r2SCAN on r2SCAN+rVV10 geometries gives a surface Co atom (bonded to 7 Si, and to B of the adsorbate; 0.4 Å below the adsorbate-free surface's top heavy atom) beside reacted BF3 (split into BF2 (on Co) and F (on Si)) on clean CoSi2(111) with the surface stacking sequence Si/Co/Si (surface coverage 0.91 nm⁻²) (remark: other products may be lower) a ground-state q_Bader(Co) of -1.00 e and a Bader charge on Co in the core-hole state, including the charge of the hole of -0.74 e.

RPBE//rev-vdW-DF2 predicts that O loss from CH3C(O)2CHC(CH3)O* to give acac* + O* on Ir(211) (acac: acetylacetonate) (remark: not checked against measurements) has a surface reaction energy ΔE, each adsorbate in its own cell of -1.40 eV.

HSE06 on r2SCAN+rVV10 geometries predicts that a Pbcn HfO2 (010) slab in vacuum (2 cation layers) (pristine surface, indexed using lattice parameters 4.9, 5.7 and 5.2 Å) (remark: not checked against measurements; the k-mesh can miss a band edge) has an electron affinity E_vac − EC (bulk EC, avg. of both faces) of 2.12 eV.

LAK + Boltzmann transport with a constant mean free path predicts that HfGeTe [P4/nmm, tetragonal] (relaxed using the r2SCAN functional) (remark: not checked against measurements) has a three-axis-averaged transverse orbital Δρ/ρ(0) at Bℓ = 100 T nm (ℓ the mean free path) of 3.6 %, a three-axis-averaged transverse orbital Δρ/ρ(0) at Bℓ = 1000 T nm (ℓ the mean free path) of 110 %, an orbital Δρ/ρ (B ∥ I, three-axis average, Bℓ = 100 T nm) of 3.1 % and an orbital Δρ/ρ (B ∥ I, three-axis average, Bℓ = 1000 T nm) of 58 %.

r²SCAN predicts that a C vacancy in a stack of monoclinic HfO2(001) between TaC(001) electrodes (4.4 angstrom beneath interface no. 1 within the electrode, bonding partners 6 Ta, 7.5×10¹³ per square centimetre) (remark: one site in one model; not checked against measurements) has a formation energy at the electrode's Fermi level (against graphite) of 0.19 eV.

ωB97X-D3(BJ) gives gaseous TeBr2⁻ (doublet, anion of: tellurium dibromide) a harmonic vibrational frequency of mode 1 of 3 (ascending order) of 27 1/cm, a harmonic vibrational frequency of mode 2 of 3 (ascending order) of 167 1/cm and a harmonic vibrational frequency of mode 3 of 3 (ascending order) of 170 1/cm.

PBEsol on HSE06 geometries predicts that the C-vacancy pair (C_{Si}–V_{Si}) in elemental silicon-I (charge +1, spin 1/2, about C3v symmetry, nucleus: Si with 4 Si at 2.35 to 2.36 Å, 6.16 Å from the atom with the most spin, mean of 3 alike) (remark: sensitive to the k-mesh; the isotropic part lacks core polarization) has an isotropic ²⁹Si hyperfine parameter A_iso of -1.95 MHz and a b(²⁹Si) (A∥ = a + 2b) of -1.47 MHz.

DD-RSH-CAM gives C on the Ge site in rutile germanium(IV) oxide [P4_2/mnm, tetragonal] (remark: this charge state isn't settled) a nearest-neighbour distance dNN of C (neighbour: O), charge +4 of 1.28 Å, a distance of the C atom from the lattice site, charge +4 of 1.03 Å, a nearest-neighbour distance dNN of C (neighbour: O), charge +1 of 1.28 Å, a distance of the C atom from the lattice site, charge +1 of 1.09 Å, a nearest-neighbour distance dNN of C (neighbour: O), charge 0 of 1.27 Å and a distance of the C atom from the lattice site, charge 0 of 1.08 Å.